rev-vdW-DF2 run on bare (111)-oriented silver surface, ordered monolayer of the phosphonic acid C2H7O3P (R-PO(OH)2 → RPO3H* + ½ H2, R = ethyl), 3.47 molecules per nm², 1 per cell finished: ⟨N_bonds⟩ (molecule–surface) = 3 per molecule, average O(molecule)–Ag(surface) bond distance = 2.39 Å
rev-vdW-DF2 run on bare (111)-oriented iridium surface, ordered monolayer of the phosphonic acid C6H7O3P (R-PO(OH)2 → RPO3H* + ½ H2, R = phenyl), 3.93 molecules per nm², 2 per cell finished: ⟨N_bonds⟩ (molecule–surface) = 2 per molecule, average O(molecule)–Ir(surface) bond distance = 2.16 Å
rev-vdW-DF2 run on bare (110)-oriented copper surface, ordered monolayer of the carboxylic acid C7H6O2 (R-COOH → RCOO* + ½ H2, R = phenyl), 3.19 molecules per nm², 2 per cell finished: ⟨N_bonds⟩ (molecule–surface) = 3.5 per molecule, average O(molecule)–Cu(surface) bond distance = 2.04 Å, average C(molecule)–Cu(surface) bond distance = 2.40 Å
rev-vdW-DF2 run on bare (110)-oriented niobium surface, ordered monolayer of the thiol C6H6S (R-SH → RS* + ½ H2, R = phenyl), 4.34 molecules per nm², 2 per cell finished: ⟨N_bonds⟩ (molecule–surface) = 4 per molecule, average S(molecule)–Nb(surface) bond distance = 2.59 Å
rev-vdW-DF2 run on α-Al2O3 (surface orientation (0001), no adsorbates), ordered monolayer of the phosphonic acid C7H9O3P (R-PO(OH)2 → RPO3H* + H*, R = benzyl, H* on a surface anion), 3.41 molecules per nm², 2 per cell (remark: protons moved, so the layer isn't quite the equation's product; includes a rearrangement of the surface) finished: ⟨N_bonds⟩ (molecule–surface) = 2 per molecule, average O(molecule)–Al(surface) bond distance = 1.81 Å
rev-vdW-DF2 run on bare GaN(10-10), ordered monolayer of the thiol C7H8S (R-SH → RS* + H*, R = benzyl, H* on a surface anion), 2.43 molecules per nm², 2 per cell finished: ⟨N_bonds⟩ (molecule–surface) = 1 per molecule, average S(molecule)–Ga(surface) bond distance = 2.27 Å
rev-vdW-DF2 run on clean rutile SnO2 (110) surface, ordered monolayer of the thiol C12H10S (R-SH → RS* + H*, R = biphenyl-4-yl, H* on a surface anion), 3.11 molecules per nm², 2 per cell (remark: sensitive to the slab's thickness) finished: ⟨N_bonds⟩ (molecule–surface) = 1 per molecule, average S(molecule)–Sn(surface) bond distance = 2.54 Å
rev-vdW-DF2 run on bare (111)-oriented gold surface, ordered monolayer of the carboxylic acid C7H6O2 (R-COOH → RCOO* + ½ H2, R = phenyl), 3.92 molecules per nm², 2 per cell (remark: without the herringbone reconstruction) finished: ⟨N_bonds⟩ (molecule–surface) = 2 per molecule, average O(molecule)–Au(surface) bond distance = 2.24 Å
rev-vdW-DF2 run on bare Al(111), ordered monolayer of the carboxylic acid C8H8O2 (R-COOH → RCOO* + ½ H2, R = benzyl), 4.15 molecules per nm², 2 per cell finished: ⟨N_bonds⟩ (molecule–surface) = 2 per molecule, average O(molecule)–Al(surface) bond distance = 1.93 Å
rev-vdW-DF2 run on bare monoclinic ZrO2(001), ordered monolayer of the amine C6H7N (R-NH2 → RNH2*, R = phenyl), 2.48 molecules per nm², 2 per cell (remark: includes a rearrangement of the surface) finished: ⟨N_bonds⟩ (molecule–surface) = 1.5 per molecule, average N(molecule)–Zr(surface) bond distance = 2.39 Å, d(C_mol–Zr_surf) = 2.97 Å